DFT results

Q: What does DFT (PBE) give for ThCr2Si2-type YIr2Si2?
A: The density of states within about 0.2 eV of the Fermi energy is 0.340 states/eV per atom.